First-principles data

Task: estimate the PBE result for the (110) surface of Fe2CoPd [P4/mmm] (3.9 Å film).
Answer: E_vac − EF 4.64 eV

Q: What does r2SCAN give for the (10-10) surface of NiAs-type CrTe [P63/mmc] (3.5 Å film)?
A: The E_vac − EF is 4.78 eV.